DFT results

* InGaZnO$_{4}$ in a low-density amorphous state at 4.75 g/cm³, Ga atom (bonded to 4 O; 3.83 Å from the defect) at interstitial H (charge +1; as a hydroxyl; nearest metals Ga at 2.4 Å, Ga at 2.6 Å, Zn at 2.7 Å, Zn at 2.9 Å and In at 3.2 Å): LAK on r²SCAN geometries (remark: such values missed their lab check; a learned potential made the glass) quadrupole interaction constant C_Q of the ⁷¹Ga nucleus 23.6 MHz